PET-OMAD-S (machine-learned potential) run on Ti11PdIr4 [C2], middle pair finished: energy of the pair relative to the two isolated defects = 0.125 eV
r²SCAN+SOC run on triclinic Al₁₂GeP₇As₂Sb₂ [P1], far pair (remark: doubtful: it includes the strain energy of another functional's geometry) finished: energy of the pair relative to the two isolated defects = -0.044 eV
r²SCAN run on triclinic Nb₁₀LiGa₇ [P1], middle pair (remark: doubtful: the cells may differ in a second way, such as a distortion that only some of them made, so their differences needn't come from the stated change) finished: energy of the pair relative to the two isolated defects = 0.001 eV
HSE run on triclinic Ge₈Ru₂AsP₇ [P1], close pair (remark: doubtful: the reference from which the result counts may be unsound) finished: energy of the pair relative to the two isolated defects = -0.006 eV
HSE run on triclinic Mn₆Al₁₁Tl [P1̄], far pair (remark: not the ground state; doubtful: it includes the strain energy of another functional's geometry) finished: energy of the pair relative to the two isolated defects = -0.114 eV
r²SCAN run on Y7PbN8 [P4/mmm], far pair (remark: doubtful) finished: energy of the pair relative to the two isolated defects = -0.283 eV
r²SCAN+rVV10 run on monoclinic In₇NiSe₈ [Cm], far pair (remark: doubtful: the cells may differ in a second way, such as a distortion that only some of them made, so their differences needn't come from the stated change) finished: energy of the pair relative to the two isolated defects = -0.431 eV
optB88-vdW run on ZrRu17 [C2/m], middle pair (remark: doubtful: it includes the strain energy of another functional's geometry) finished: energy of the pair relative to the two isolated defects = -0.153 eV